ordered Cd₀.₅Hg₀.₅Se [P3m1], (112̄0) surface, film 4.3 angstroms in thickness; GGA-PBEsol; E_vac − E_CBM 3.92 eV
BaMgC2O6 [R-3m], (11-20) surface, 10.1 Å film; PBE0@PBE; E_vac − E_CBM 1.61 eV
MoTiN₂O₂ [C2/m], (001) surface, film 6.3 angstroms in thickness; r²SCAN; E_vac − E_CBM 4.87 eV
NaLaCd4P4 [P2/m], (100) surface, 7.0 Å film; DFT-LDA; E_vac − E_CBM 3.70 eV
CdZnSe2 [R3m], (11-20) surface, 6.2 Å film; HSE06@PBE; E_vac − E_CBM 3.77 eV
VGaC₂ [P6₃mc], (112̄0) surface, film 4.9 angstroms in thickness; WC; E_vac − E_CBM 3.95 eV
CdAs₂O₆ [P3̄1m], (112̄0) surface, film 9.8 angstroms in thickness; HSE06@PBE; E_vac − E_CBM 5.86 eV
In2PSb [P3m1], (11-20) surface, 8.9 Å film; PBE+D3; E_vac − E_CBM 3.93 eV
ordered Ge₀.₇₅Si₀.₂₅ [P3m1], (112̄0) surface, 11.8 Å thick hydrogen-passivated film; GGA-PBEsol; E_vac − E_CBM 3.53 eV
Zr₃Te₂S [R32], (101̄0) surface, film 7.4 angstroms in thickness; HSE03 (remark: doubtful: the step to a band edge, which was taken from another method's bands, may not hold here); E_vac − E_CBM 3.49 eV
Cd₂PI [P3m1], (112̄0) surface, film 4.3 angstroms in thickness; GGA-PBE; E_vac − E_CBM 3.18 eV
NaCl-type MgTe, (001) surface, film 9.0 angstroms in thickness; r²SCAN; E_vac − E_CBM 4.20 eV
clausthalite (PbSe), (001) surface, film 12.2 angstroms in thickness; GGA-PBEsol; E_vac − E_CBM 3.61 eV; vs lab value: PbSe (Fm-3m): electron affinity = 4.2 eV
SnO [Pmn2₁], sheet, N = 2 layers; r2SCAN+rVV10; E_vac − E_CBM 3.15 eV; vs lab value: SnO (P4/nmm): electron affinity = 3.8 eV (printed film about 4 nm thick, UPS)
ordered WS₁.₅Se₀.₅ [P2₁/m], sheet, layer count 1; TPSS (remark: doubtful); E_vac − E_CBM 3.50 eV
HfCdCl₆ [R3], sheet, N = 2 layers; DFT-LDA (remark: doubtful: the reference from which the result counts may be unsound); E_vac − E_CBM 4.64 eV
CsCl-type KI, (110) surface, film 9.2 angstroms in thickness; r²SCAN; E_vac − E_CBM 1.53 eV; vs lab value: KI (Fm-3m): electron affinity = 1.1 eV
CdBe₃S₃Se [R3m], (112̄0) surface, film 9.0 angstroms in thickness; r²SCAN; E_vac − E_CBM 3.37 eV
Cr₂F₃Cl₃, Co atom occupying a Cr lattice site in a sheet, 25% Co substitution; PBE+U (remark: doubtful); E_vac − E_CBM 6.81 eV
InAlO3 [R3c], (11-20) surface, 7.7 Å film; PBE+D3; E_vac − E_CBM 4.72 eV
SnSSe [C2/m], sheet, layer count 1; DFT-LDA; E_vac − E_CBM 5.51 eV
WSSe [P-3m1], sheet, 5 layers; r2SCAN+rVV10 (remark: doubtful); E_vac − E_CBM 4.30 eV
rock-salt MgS, (001) surface, film 15.5 angstroms in thickness; BLYP; E_vac − E_CBM 2.49 eV
hexagonal ZnTe [P6₃mc], (101̄0) surface, film 14.8 angstroms in thickness; HSE06@PBE; E_vac − E_CBM 3.13 eV; vs lab value: ZnTe (F-43m): electron affinity = 3.5 eV (approximate value)
Ge, (111) surface, 13.0 Å thick hydrogen-passivated film; PBE+D3; E_vac − E_CBM 4.13 eV
ordered ZnS₀.₅Se₀.₅ [P3m1], (112̄0) surface, film 9.9 angstroms in thickness; r²SCAN; E_vac − E_CBM 3.45 eV
Ge3SSeTe [P3m1], (11-20) surface, 7.9 Å film; GGA-PBEsol; E_vac − E_CBM 4.11 eV
stishovite (SiO2) [P42/mnm], (110) surface, 5.9 Å film; DFT-LDA; E_vac − E_CBM 4.24 eV; vs lab value: SiO2 (amorphous): electron affinity = 0.9 eV (298 K)
In2SeS [P63mc], sheet, 3 layers; PW91 (remark: doubtful); E_vac − E_CBM 4.67 eV
Sn3SSe2 [P-3m1], (10-10) surface, 14.4 Å film; HSE (remark: doubtful: the step to a band edge, which was taken from another method's bands, may not hold here); E_vac − E_CBM 4.06 eV
ordered In₀.₅Ga₀.₅S [P3m1], sheet, N = 4 layers; PBE+D3(BJ) (remark: doubtful); E_vac − E_CBM 5.36 eV
ordered CdSe₀.₅Te₀.₅ [R3m], (112̄0) surface, film 4.5 angstroms in thickness; GGA-PBE; E_vac − E_CBM 3.67 eV